When a Si atom (bonded to 5 O at 1.66 to 1.81 Å; 1.8 Å from the defect's centre; 3.9 Å into the amorphous SiO2 from the interface) at an O dangling bond (backed by one Si) (charge -1; 3.1 Å into the amorphous SiO2 from the interface) in a stack of SiO2 on Si(001) (model 4) is calculated with r2SCAN ΔSCF on HSE06 geometries (remark: atoms' shifts narrowly missed their lab check; one small model of the interface; the frozen core made Si's shifts 12% too large in test molecules; includes this model's interface dipole), the ΔBE(Si 2p) vs. the interior mean of defect-free Si is 3.21 eV.